crystal  space group  system  functional  remark  result
TiTaFeRh  F-43m  -  MACE-MPA-0 (machine-learned potential)  -  lowest optical phonon at the zone centre (negative if imaginary) 127.5 cm⁻¹
CrV₂CN₂  I4/mmm  -  DFT-PBEsol  not the ground state  lowest optical phonon at the zone centre (negative if imaginary) 93.58 cm⁻¹
WFe₂Pt  I-4m2  -  EAM (force field)  -  lowest optical phonon at the zone centre (negative if imaginary) 125.5 cm⁻¹
Sc₃Ag₂  I4/mmm  -  DFT-PBEsol  -  lowest optical phonon at the zone centre (negative if imaginary) 102.3 cm⁻¹
UWN4  P4/mmm  +0.5% biaxial strain in the (001) plane  DFT-PBEsol  -  lowest optical phonon at the zone centre (negative if imaginary) -493.8 cm⁻¹
TaNb2C  Cmmm  -  DFT (r2SCAN)  -  lowest optical phonon at the zone centre (negative if imaginary) 104.1 cm⁻¹
TiVGe₂Si₂  F222  -  PET-OMat-S (machine-learned potential)  -  lowest optical phonon at the zone centre (negative if imaginary) 120.3 cm⁻¹
CaPt₂ZnGa  P4/nmm  -  hybrid DFT (HSE06)  -  lowest optical phonon at the zone centre (negative if imaginary) 48.30 cm⁻¹
V2AlN  P63/mmc  -  DFT-PBEsol  -  lowest optical phonon at the zone centre (negative if imaginary) 105.1 cm⁻¹
WTi2Ge2Si4  C2/m  -  PET-MAD-S 1.6 (machine-learned potential)  -  lowest optical phonon at the zone centre (negative if imaginary) 123.8 cm⁻¹
γ-brass Cu₉In₄  -  -  PET-OMAD-S (machine-learned potential)  -  lowest optical phonon at the zone centre (negative if imaginary) 15.96 cm⁻¹
Y3NbO7  Pnma  on the lattice of La3NbO7  DFT-PBEsol  -  lowest optical phonon at the zone centre (negative if imaginary) -70.66 cm⁻¹; mean electronic relative permittivity 4.685; long-wavelength refractive index (mean over directions) 2.164